DFT results

r2SCAN+U run on BeCo₂₃O₂₄ in Cm, monoclinic finished: total magnetic moment per atom = 0.06 μB per atom
DFT-r2SCAN run on Zr3FeN in Cmcm finished: total magnetic moment per atom = 0.00 μB per atom
DFT-r2SCAN run on W₅N₈ in P6₃/mmc, hexagonal finished: total magnetic moment per atom = 0.00 μB per atom
DFT-r2SCAN run on KVO3 in Cm finished: total magnetic moment per atom = 0.00 μB per atom